We ran LAK on r2SCAN geometries on an In atom (bonded to 6 O at 2.06 to 2.33 Å) (the higher in coupling of 2 such) in amorphous In-Zn-O with In:Zn = 2:1 (quenched, defect-free, sample ID 6) (remark: such values missed their lab check, which had only other elements; a learned potential made the glass; the sign means little, as η is near 1) and found that its ¹¹⁵In C_Q is -168 MHz.

We ran r2SCAN on an In atom (bonded to 6 O; 2.88 Å from the defect) at interstitial H (charge -1; as a hydroxyl; nearest metals In at 2.6 Å, In at 2.7 Å, In at 2.7 Å, In at 2.8 Å and In at 2.9 Å) in amorphous In2O3 (remark: such values missed their lab check, which had only other elements; a learned potential made the glass; it may ionize in a larger cell; metals trap two of the electrons, and in HSE06 such forms are almost never as stable as charge +1; includes a lasting rearrangement of the glass) and found that its ¹¹⁵In C_Q is -181 MHz and its electric field gradient asymmetry parameter is 0.76.

We ran LAK on r2SCAN geometries on an In atom (bonded to 5 O; to 6 O without the defect; 2.86 Å from the defect) at an O vacancy (charge 0; the missing O was bonded to 3 In and 1 Ga; nearest metals Ga at 1.7 Å, In at 1.9 Å, In at 2.4 Å, In at 2.9 Å and In at 3.5 Å) in amorphous oxide with a metal composition of In:Ga:Zn = 10:1:1 (remark: such values missed their lab check, which had only other elements; a learned potential made the glass) and found that its ¹¹⁵In C_Q is 277 MHz.

When an In atom (bonded to 6 O; 3.77 Å from the defect) at interstitial H (charge -1; as H on metal; nearest metals In at 1.8 Å, In at 1.9 Å, In at 2.8 Å, Ga at 3.1 Å and In at 3.5 Å) in amorphous In-Ga-Zn oxide (In:Ga:Zn = 5:1:6) is calculated with r2SCAN (remark: such values missed their lab check, which had only other elements; a learned potential made the glass; usually not the lowest form at this charge; includes a lasting rearrangement of the glass), the ¹¹⁵In C_Q is -189 MHz and the electric field gradient asymmetry parameter is 0.46.

We ran LAK on r2SCAN geometries on an In atom (bonded to 6 O; 3.78 Å from the defect) at an O vacancy holding one H (charge -1; as H on metal; the missing O was bonded to 1 In and 2 Ga; nearest metals Ga at 1.7 Å, Ga at 1.9 Å, In at 1.9 Å, In at 3.2 Å and In at 3.3 Å) in amorphous In-Ga-O with In:Ga = 2:1 (remark: such values missed their lab check, which had only other elements; a learned potential made the glass; it may ionize in a larger cell; metals trap two of the electrons, and in HSE06 such forms are almost never as stable as charge +1) and found that its ¹¹⁵In C_Q is -221 MHz.

We ran LAK on r2SCAN geometries on an In atom (bonded to 6 O; 3.00 Å from the defect) at interstitial H (charge +1; as a hydroxyl; nearest metals In at 2.6 Å, In at 2.6 Å, In at 3.0 Å, In at 3.4 Å and In at 3.4 Å) in amorphous In-Ga-O with In:Ga = 1:1 (remark: such values missed their lab check, which had only other elements; a learned potential made the glass) and found that its ¹¹⁵In C_Q is 229 MHz.

When an In atom (bonded to 5 O; to 4 O without the defect; 2.53 Å from the defect) at an O vacancy holding two H (charge +2; as one H on metal and a hydroxyl; the missing O was bonded to 3 In; nearest metals In at 1.9 Å, In at 2.3 Å, In at 2.7 Å, Zn at 3.3 Å and Zn at 3.4 Å) in amorphous In-Zn oxide (In:Zn = 1:1) is calculated with r2SCAN (remark: such values missed their lab check, which had only other elements; a learned potential made the glass; includes a lasting rearrangement of the glass), the ¹¹⁵In C_Q is -273 MHz and the electric field gradient asymmetry parameter is 0.10.

When an In atom (bonded to 6 O; 3.82 Å from the defect) at an O vacancy holding one H (charge -1; as H on metal; the missing O was bonded to 1 In and 2 Ga; nearest metals Ga at 1.7 Å, In at 1.9 Å, Ga at 2.1 Å, Ga at 3.1 Å and Ga at 3.6 Å) in amorphous In-Ga-O with In:Ga = 1:5 is calculated with r2SCAN (remark: such values missed their lab check, which had only other elements; a learned potential made the glass; metals trap two of the electrons, and in HSE06 such forms are almost never as stable as charge +1; the sign means little, as η is near 1), the ¹¹⁵In C_Q is -188 MHz and the electric field gradient asymmetry parameter is 0.93.

We ran r2SCAN on an In atom (bonded to 5 O and 1 H; to 5 O without the defect; 1.88 Å from the defect) at interstitial H (charge -1; as H on metal; nearest metals Zn at 1.6 Å, In at 1.9 Å, Zn at 2.2 Å, Zn at 3.1 Å and In at 3.2 Å) in amorphous In-Zn-O with In:Zn = 1:5 (remark: such values missed their lab check, which had only other elements; a learned potential made the glass; usually not the lowest form at this charge; includes a lasting rearrangement of the glass) and found that its ¹¹⁵In C_Q is 153 MHz and its electric field gradient asymmetry parameter is 0.64.

We ran HSE06 on r2SCAN geometries on an In atom (bonded to 6 O; 3.50 Å from the defect) at an O vacancy with one H 2.5 Å away (charge -1; as H on metal; the missing O was bonded to 2 In, 1 Ga and 1 Zn; the metals nearest to the vacant site are In at 1.6 Å, Ga at 1.7 Å, Zn at 2.3 Å, In at 2.6 Å and In at 3.5 Å) in amorphous oxide with a metal composition of In:Ga:Zn = 2:3:1 (remark: such values missed their lab check, which had only other elements; a learned potential made the glass; metals trap two of the electrons, and in HSE06 such forms are almost never as stable as charge +1) and found that its ¹¹⁵In C_Q is -91 MHz.

We ran LAK on r2SCAN geometries on an In atom (bonded to 6 O; 3.67 Å from the defect) at interstitial H (charge -1; as a hydroxyl; nearest metals Ga at 2.5 Å, Ga at 2.6 Å, In at 2.8 Å, Ga at 2.8 Å and Ga at 3.6 Å) in amorphous oxide with a metal composition of In:Ga:Zn = 1:4:1 (remark: such values missed their lab check, which had only other elements; a learned potential made the glass; metals trap two of the electrons, and in HSE06 such forms are almost never as stable as charge +1) and found that its ¹¹⁵In C_Q is -146 MHz.

We ran LAK on r2SCAN geometries on an In atom (bonded to 6 O; 2.57 Å from the defect) at interstitial H (charge +1; as a hydroxyl; nearest metals In at 2.6 Å, In at 2.6 Å, In at 2.6 Å, In at 2.8 Å and In at 3.4 Å) in amorphous In-Zn-O with In:Zn = 5:1 (remark: such values missed their lab check, which had only other elements; a learned potential made the glass) and found that its ¹¹⁵In C_Q is 103 MHz.

We ran r2SCAN with semicore states on an In atom (bonded to 6 O at 2.06 to 2.48 Å) in amorphous oxide with a metal composition of In:Ga:Zn = 4:1:1 (quenched, defect-free, sample ID 6) (remark: such values missed their lab check, which had only other elements; a learned potential made the glass; the sign means little, as η is near 1) and found that its ¹¹⁵In C_Q is 212 MHz.

When an In atom (bonded to 5 O; 3.75 Å from the defect) at interstitial H (charge -1; as H on metal; nearest metals Ga at 1.8 Å, In at 1.9 Å, Zn at 3.0 Å, In at 3.4 Å and In at 3.4 Å) in amorphous oxide with a metal composition of In:Ga:Zn = 3:1:1 is calculated with r2SCAN (remark: such values missed their lab check, which had only other elements; a learned potential made the glass; usually not the lowest form at this charge), the ¹¹⁵In C_Q is -218 MHz and the electric field gradient asymmetry parameter is 0.63.

We ran r2SCAN on an In atom (bonded to 6 O; 3.78 Å from the defect) at interstitial H (charge -1; as H on metal; nearest metals Zn at 1.9 Å, In at 1.9 Å, Zn at 1.9 Å, Zn at 3.2 Å and Zn at 3.2 Å) in amorphous In-Zn-O with In:Zn = 1:2 (remark: such values missed their lab check, which had only other elements; a learned potential made the glass; usually not the lowest form at this charge; includes a lasting rearrangement of the glass) and found that its ¹¹⁵In C_Q is -159 MHz and its electric field gradient asymmetry parameter is 0.22.

When an In atom (bonded to 6 O; 3.97 Å from the defect) at an O vacancy (charge 0; the missing O was bonded to 2 In and 1 Ga; nearest metals In at 1.9 Å, In at 2.1 Å, Ga at 2.1 Å, In at 3.4 Å and In at 3.5 Å) in amorphous In-Ga oxide (In:Ga = 3:1) is calculated with r2SCAN (remark: such values missed their lab check, which had only other elements; a learned potential made the glass; it may ionize in a larger cell), the ¹¹⁵In C_Q is 149 MHz and the electric field gradient asymmetry parameter is 0.47.

When an In atom (bonded to 5 O; 3.80 Å from the defect) at an O vacancy holding one H (charge -1; as H on metal; the missing O was bonded to 2 In and 1 Ga; nearest metals In at 2.0 Å, In at 2.1 Å, Ga at 2.1 Å, Zn at 2.7 Å and Zn at 3.2 Å) in amorphous oxide with a metal composition of In:Ga:Zn = 2:1:1 is calculated with HSE06 on r2SCAN geometries (remark: such values missed their lab check, which had only other elements; a learned potential made the glass; it may ionize in a larger cell; metals trap two of the electrons, and in HSE06 such forms are almost never as stable as charge +1; the sign means little, as η is near 1), the ¹¹⁵In C_Q is -316 MHz.

When an In atom (bonded to 5 O at 2.07 to 2.15 Å) in amorphous In-Ga-O with In:Ga = 1:2 (quenched, defect-free, sample ID 5) is calculated with r2SCAN with semicore states (remark: such values missed their lab check, which had only other elements; a learned potential made the glass), the ¹¹⁵In C_Q is 302 MHz.

When an In atom (bonded to 5 O; 2.83 Å from the defect) at interstitial H (charge +1; as a hydroxyl; nearest metals Zn at 2.3 Å, In at 2.5 Å, In at 2.5 Å, In at 2.7 Å and In at 2.8 Å) in amorphous In-Zn-O with In:Zn = 1:3 is calculated with HSE06 on r2SCAN geometries (remark: such values missed their lab check, which had only other elements; a learned potential made the glass), the ¹¹⁵In C_Q is 72 MHz.

We ran r2SCAN with semicore states on an In atom (bonded to 6 O at 2.08 to 2.47 Å) in amorphous oxide with a metal composition of In:Ga:Zn = 3:2:1 (quenched, defect-free, sample ID 7) (remark: such values missed their lab check, which had only other elements; a learned potential made the glass) and found that its ¹¹⁵In C_Q is 250 MHz.

We ran r2SCAN on an In atom (bonded to 5 O and 1 H; to 6 O without the defect; 2.02 Å from the defect) at an O vacancy with one H 4.3 Å away (charge -1; as H on metal; the missing O was bonded to 2 In and 2 Zn; the metals nearest to the vacant site are In at 1.7 Å, Zn at 1.9 Å, Zn at 2.0 Å, Zn at 2.6 Å and Zn at 3.3 Å) in amorphous oxide with a metal composition of In:Ga:Zn = 1:1:2 (remark: such values missed their lab check, which had only other elements; a learned potential made the glass; it may ionize in a larger cell; metals trap two of the electrons, and in HSE06 such forms are almost never as stable as charge +1; includes a lasting rearrangement of the glass) and found that its ¹¹⁵In C_Q is 199 MHz and its electric field gradient asymmetry parameter is 0.79.

When an In atom (bonded to 6 O; 3.99 Å from the defect) at interstitial H (charge -1; as H on metal; nearest metals Zn at 1.6 Å, Zn at 1.8 Å, Zn at 3.0 Å, Zn at 3.6 Å and Ga at 3.7 Å) in amorphous oxide with a metal composition of In:Ga:Zn = 3:1:2 is calculated with LAK on r2SCAN geometries (remark: such values missed their lab check, which had only other elements; a learned potential made the glass; usually not the lowest form at this charge; includes a lasting rearrangement of the glass), the ¹¹⁵In C_Q is -313 MHz.

We ran LAK on r2SCAN geometries on an In atom (bonded to 4 O and 1 H; to 5 O without the defect; 1.89 Å from the defect) at an O vacancy holding two H (charge +2; as one H on metal and a hydroxyl; the missing O was bonded to 3 In and 1 Zn; nearest metals Zn at 1.9 Å, In at 2.1 Å, In at 2.2 Å, Ga at 3.7 Å and In at 3.8 Å) in amorphous oxide with a metal composition of In:Ga:Zn = 2:1:2 (remark: such values missed their lab check, which had only other elements; a learned potential made the glass) and found that its ¹¹⁵In C_Q is -110 MHz.